We ran r2SCAN+rVV10 on 3R-niobium disulfide (R3m) and found that its average volume per atom is 19.7 Å^3/atom.
We ran r2SCAN+U on a chemically disordered alloy of Ni0.75Cu0.25WO4 (P2/c) and found that its average volume per atom is 10.8 Å^3/atom.
When Mg2Si2As3P (C2) is calculated with r2SCAN, the average volume per atom is 22.7 Å^3/atom.
When a chemically disordered alloy of Gd0.25Bi1.75Sn2O7 (Fd-3m) is calculated with r2SCAN (remark: The cell didn't keep the structure that is given, since the atoms of one kind of site moved 0.34 Å together, so its values are those of a distorted form), the average volume per atom is 13.9 Å^3/atom.